Calculated properties

compound	space group	case	theory	remark	result
S5Se3Sn3Ti	P1	neutral vacant Se site (site 1 of 3), 24-atom cell	r2SCAN meta-GGA	doubtful: the average over energy may be far from the value at the Fermi level itself, and can even change the other way	density of states within about 0.4 eV of the Fermi level 0.107 states/eV per atom
PdPtSc2	Fm-3m	-	r2SCAN+SOC	-	density of states within about 0.4 eV of the Fermi level 0.598 states/eV per atom
Co5Cu2Al7	P4/mmm	Zn substituting for Al (site 1 of 4), 14.3% Zn	DFT-LDA	-	density of states within about 0.4 eV of the Fermi level 0.420 states/eV per atom
AlCo4Ti3	P4/mmm	Si substitutional on Al, 1 in 4	r2SCAN+rVV10	-	density of states within about 0.4 eV of the Fermi level 0.407 states/eV per atom; spin polarisation near the Fermi level 81.25 %; net spin moment of the cell 12.74 μB; largest spin moment on one atom 1.219 μB